## Ge2NbV2Zr (P4mm)
r2SCAN meta-GGA results
nearest neighbours (V–Ge): 2.59 Å
nearest neighbours (V–V): 2.59 Å
nearest neighbours (Nb–Ge): 2.70 Å
nearest neighbours (Zr–Ge): 2.71 Å

## BrPo3 (P-1)
r2SCAN+rVV10 results
formation energy: -0.1 eV per atom